Compound & Symmetry & System & Theory & Result \\
\hline
GeSbSe & C2/m & sheet, number of layers: 1 & HSE06+D3 & ionization energy 4.99 eV \\
LaCoNiAs2 & - & (100) film, about 8 Å thick & DFT-HSE06 & near-Fermi-level density of states (DOS, window half-width ≈ 0.2 eV) 0.256 states/eV per atom; degree of spin polarisation around EF 46.10 %; maximum local spin moment 1.727 μ_B \\